According to PBE, Mg4CGe in P4/mmm (remark: doubtful: the cell is unstable against strain in DFT) has a Hill shear modulus of 25.47 GPa, a VRH-averaged elastic modulus E of 67.58 GPa, an elastic stiffness c11 of 126.2 GPa, an elastic stiffness c12 of 46.57 GPa, an elastic stiffness c13 of 18.61 GPa and an elastic stiffness c33 of 164.2 GPa.